Computed values

α-quartz O₂Si, hydrogen-aluminum pair (Hᵢ–Al_Si), charge +1, spin 1/2, about C1 symmetry, nucleus: O with 1 Si at 1.61 Å and 1 Al at 1.69 Å, 2.65 Å from the atom with the most spin by r2SCAN on HSE06 geometries (remark: HSE06, which gave the structure, may spread the hole too far) → quadrupolar coupling constant χ of oxygen-17 4.49 MHz, net unpaired spin inside the atomic Voronoi polyhedron 0.226 electrons
gas-phase ion-pair formation e⁻ + Ni(C2Me2)(CO)3 → Ni(C2Me2)(CO)2⁻ + CO⁺ + e⁻, C2Me2: 2-butyne by r2SCAN-D4//ωB97X-D3(BJ) (remark: not checked against measurements; the double hybrid and the other functionals disagree) → thermodynamic threshold energy at 0 K 14.22 eV
a-Ga₂O₃, O atom (bonded to 3 Ga; 3.52 Å from the defect) at an O vacancy (charge +2; the missing O was bonded to 3 Ga; nearest metals Ga at 2.1 Å, Ga at 2.4 Å, Ga at 3.0 Å, Ga at 3.2 Å and Ga at 3.5 Å) by LAK on r2SCAN geometries (remark: such values missed their lab check; a learned potential made the glass; the structure isn't a minimum in HSE06; includes a lasting rearrangement of the glass) → C_Q(¹⁷O) 5.61 MHz
gallium and niobium co-doped ZrO₂, monoclinic P21/c polymorph, 6.25% and 6.25% of cation sites respectively, stress-free, one quasi-random Zr28Ga2Nb2O64 cell by LDA → mean strain-clamped static permittivity, electronic plus ionic 20.5, lowest principal static κ at fixed strain 16.7, middle eigenvalue of the static dielectric tensor at fixed strain 21.5, largest eigenvalue of the static dielectric tensor at fixed strain 23.2
CH(a) → C(a) + H(a) over the Co/Si-terminated CoSi(100) facet by RPBE//rev-vdW-DF2 (remark: not checked against measurements; the surface itself rearranges) → reaction energy with each species adsorbed separately 1.26 eV
Co(CO)(NO)(PH₃)⁻(g) → Co(CO)(NO)⁻(g) + PH₃(g) by ωB97M-V//ωB97X-D3(BJ) (remark: not checked against measurements; spin-contaminated) → ΔE_diss(0 K) 0.51 eV
gas-phase dissociation SiMe2(NC4H8)⁻ → SiMe(NC4H8)⁻ + CH3, ligand: pyrrolidino by ωB97M-V//ωB97X-D3(BJ) (remark: not checked against measurements) → ΔE_diss(0 K) 3.09 eV
O-site F in amorphous In-Zn mixed oxide ([In]:[Zn] = 5:1), at an O site originally bonded to Zn at 2.07 Å, In at 2.16 Å, In at 2.19 Å, In at 2.33 Å by DD-PBE0 (remark: a learned potential made the glass; not checked against measurements; one site in one model; includes a lasting rearrangement of the glass) → transition level ε(−/+) measured down from the CBM -0.89 eV